{"compound": "MnPt4Zn3", "space_group": "Pmmm, orthorhombic", "method": "HSE06 hybrid DFT", "volume [Å³/atom]": 14.5}
{"compound": "TiS", "space_group": "P-6m2, hexagonal", "system": "at 16 GPa", "method": "r2SCAN meta-GGA", "density of states within about 0.2 eV of the Fermi level [states/eV per atom]": 0.139}
{"compound": "FeTi2Si2", "space_group": "C2/m", "method": "PET-OMat-S (machine-learned potential)", "volume [Å³/atom]": 14.0}
{"compound": "Ti2NbMoSi4", "space_group": "Pmmm", "method": "r2SCAN meta-GGA", "density of states within about 0.2 eV of the Fermi level [states/eV per atom]": 0.483}
{"compound": "InAl3BN5", "space_group": "Cm, monoclinic", "method": "GW (G0W0 from HSE06)", "calculated band gap [eV]": 4.00}
{"compound": "hexagonal diamond Si", "space_group": "P6_3/mmc, hexagonal", "observed": "Si (Fd-3m): refractive index = 3.5 (typical value)", "method": "AM05", "onset of strong absorption (10 per μm) [eV]": 2.401, "reflectance at 589 nm [%]": 42.22, "refractive index at 589 nm": 4.706, "extinction coefficient at 589 nm": 0.151, "refractive index at 193 nm": 0.812, "extinction coefficient at 193 nm": 2.724}
{"compound": "LiIr2AuO6", "space_group": "R3", "method": "MACE-MPA-0 (machine-learned potential)", "remark": "without LO-TO splitting", "top optical phonon [cm-1]": 534}
{"compound": "KHg4Bi3", "space_group": "P4/mmm, tetragonal", "method": "r2SCAN meta-GGA", "density of states within about 0.2 eV of the Fermi level [states/eV per atom]": 0.374}
{"compound": "TaPd5Si", "space_group": "P4/mmm, tetragonal", "method": "r2SCAN meta-GGA", "bulk modulus [GPa]": 202}
{"compound": "KHI2", "space_group": "R-3m", "method": "r2SCAN meta-GGA", "calculated smallest direct gap [eV]": 4.404}
{"compound": "K2NiF4-type Sr2SnO4", "space_group": "I4/mmm, tetragonal", "system": "at 3 GPa", "method": "HSE06+BSE", "refractive index at 589 nm with excitons": 2.030}
{"compound": "AuCl3", "space_group": "P2_1/c, monoclinic", "system": "at 8 GPa", "method": "mBJ", "calculated band gap [eV]": 1.55}
{"compound": "NaSbO3", "space_group": "Cmcm", "system": "-2% uniaxial strain along [010]", "observed": "unstrained NaSbO3 (ilmenite, R-3): band gap = 3.6 eV", "method": "HSE06@PBE", "calculated band gap [eV]": 2.67}
{"compound": "TiRhCoTl", "space_group": "I-4m2", "system": "on the lattice of TiRhCoCd", "method": "DFT-LDA", "density of states within about 0.2 eV of the Fermi level [states/eV per atom]": 0.852, "mean Fermi velocity [10⁵ m/s]": 2.477, "spin polarisation near the Fermi level [%]": 18.15, "largest spin moment on one atom [μB]": 0.536}
{"compound": "Sn5STe4", "space_group": "Imm2, orthorhombic", "method": "DFT-LDA", "remark": "doubtful: it includes the strain energy of another functional's geometry", "energy of formation [eV/atom]": -0.33}
{"compound": "SrSb4O6Br2", "space_group": "I4/mmm, tetragonal", "system": "-0.75% biaxial strain in the (001) plane", "method": "HSE06+D3", "volume [Å³/atom]": 17.9}
{"compound": "MgZn3Te4", "space_group": "P-43m, cubic", "method": "GGA-PBEsol", "mean electron mass [m_e]": 0.10}
{"compound": "Hf2NbVO8F2", "space_group": "Cm, monoclinic", "method": "r2SCAN meta-GGA", "remark": "doubtful", "hole mass (harmonic mean over directions) [m_e]": 2.524}
{"compound": "GaBPAs", "space_group": "R3m", "system": "-1.2% biaxial strain in the (0001) plane", "method": "PET-MAD-S 1.6 (machine-learned potential)", "remark": "without LO-TO splitting", "top optical phonon [cm-1]": 707}
{"compound": "Sr3Ag2Zn2P4", "space_group": "P-3m1, trigonal", "method": "PET-OMat-S (machine-learned potential)", "energy of formation [eV/atom]": -0.71}
{"compound": "Sr2CdGeN", "space_group": "P21/m", "method": "r2SCAN meta-GGA", "density of states within about 0.2 eV of the Fermi level [states/eV per atom]": 0.451}
{"compound": "MnFe3Se4", "space_group": "P-42m, tetragonal", "method": "SevenNet-0 (machine-learned potential)", "remark": "without LO-TO splitting", "top optical phonon [cm-1]": 299}
{"compound": "WNi5Al4", "space_group": "P4/mmm, tetragonal", "method": "r2SCAN meta-GGA", "density [g/cm³]": 8.128, "mean distance to the nearest neighbour [Å]": 2.482, "lattice constant a [Å]": 2.791, "lattice constant c [Å]": 15.35, "mean distance from the Ni site to its first shell of neighbours [Å]": 2.641}
{"compound": "MoV2N", "space_group": "P4/nmm, tetragonal", "method": "PET-OMat-S (machine-learned potential)", "volume [Å³/atom]": 11.7}